adsorbed CH layer on Si-terminated h-MoSi2(10-11), 1.07 nm² cell by optB88-vdW//rev-vdW-DF2 (remark: not checked against measurements) → adlayer formation energy per adsorbate at 0.9/nm², with gaseous CH4 and H2 as reference states 1.01 eV, adlayer formation energy per adsorbate at 3.7/nm², with gaseous CH4 and H2 as reference states 1.02 eV, adlayer formation energy per adsorbate at 5.6/nm², with gaseous CH4 and H2 as reference states 1.07 eV
adlayer of atomic Mo on Mo/N-terminated β-Mo2N(001), 1.08 nm² cell by rev-vdW-DF2 (remark: not checked against measurements; lies above a mixture of thinner and denser layers in rev-vdW-DF2) → adsorbate formation energy averaged over the layer, 3.7 nm⁻², taking Mo(s) as the zero of energy for Mo 1.30 eV, adsorbate formation energy averaged over the layer, 5.6 nm⁻², taking Mo(s) as the zero of energy for Mo 1.12 eV, adsorbate formation energy averaged over the layer, 13.0 nm⁻², taking Mo(s) as the zero of energy for Mo 0.80 eV, adsorbate formation energy averaged over the layer, 16.7 nm⁻², taking Mo(s) as the zero of energy for Mo 0.57 eV
adlayer of EtCp on Ni/Si-terminated NiSi(010) (axes b < a < c), 1.73 nm² cell by rev-vdW-DF2 (remark: not checked against measurements) → adlayer formation energy per adsorbate at 4.6/nm², with gaseous CH4 and H2 as reference states 6.70 eV
cyclopentadienyl on CoSi(100) with mixed Co–Si termination, 1.56 nm² cell by RPBE//rev-vdW-DF2 (remark: not checked against measurements) → adlayer formation energy per adsorbate at 0.6/nm², with gaseous CH4 and H2 as reference states 6.36 eV, adlayer formation energy per adsorbate at 1.3/nm², with gaseous CH4 and H2 as reference states 6.37 eV, adlayer formation energy per adsorbate at 1.9/nm², with gaseous CH4 and H2 as reference states 6.42 eV, adlayer formation energy per adsorbate at 2.6/nm², with gaseous CH4 and H2 as reference states 6.46 eV, adlayer formation energy per adsorbate at 3.8/nm², with gaseous CH4 and H2 as reference states 7.03 eV, adlayer formation energy per adsorbate at 4.5/nm², with gaseous CH4 and H2 as reference states 7.33 eV
Br adatom layer on the (110) face of tungsten, 1.14 nm² cell by rev-vdW-DF2 → adsorbate formation energy averaged over the layer, 0.9 nm⁻², with the chemical potential set by Br2(g) -2.66 eV, adsorbate formation energy averaged over the layer, 2.6 nm⁻², with the chemical potential set by Br2(g) -2.68 eV, adsorbate formation energy averaged over the layer, 3.5 nm⁻², with the chemical potential set by Br2(g) -2.70 eV, adsorbate formation energy averaged over the layer, 5.3 nm⁻², with the chemical potential set by Br2(g) -2.62 eV, adsorbate formation energy averaged over the layer, 7.0 nm⁻², with the chemical potential set by Br2(g) -2.47 eV, adsorbate formation energy averaged over the layer, 7.9 nm⁻², with the chemical potential set by Br2(g) -2.34 eV
NH adlayer on the Si-terminated PtSi(011) surface (axes b < a < c), 1.58 nm² cell by RPBE//rev-vdW-DF2 (remark: not checked against measurements; the surface itself rearranges; lies above a mixture of thinner and denser layers in rev-vdW-DF2) → adlayer formation energy per adsorbate at 5.1/nm², with gaseous NH3 and H2 as reference states 0.66 eV, adlayer formation energy per adsorbate at 10.8/nm², with gaseous NH3 and H2 as reference states 0.92 eV
CHC adlayer on Si-terminated Mo3Si(110), 1.35 nm² cell by rev-vdW-DF2 (remark: not checked against measurements; the surface itself rearranges; at best metastable in rev-vdW-DF2; a forced packing, past saturation) → adlayer formation energy per adsorbate at 12.6/nm², with gaseous CH4 and H2 as reference states 3.61 eV, adlayer formation energy per adsorbate at 13.3/nm², with gaseous CH4 and H2 as reference states 4.10 eV
CH3O(ads) layer on C49-TiSi2(021) (Si-term., a < c < b), 1.36 nm² cell by r2SCAN+rVV10//rev-vdW-DF2 (remark: not checked against measurements; the surface itself rearranges; at best metastable in rev-vdW-DF2) → integral formation energy per adsorbate at 11.8 nm⁻² coverage, vs. CH4(g), H2O(g) and H2(g) 0.41 eV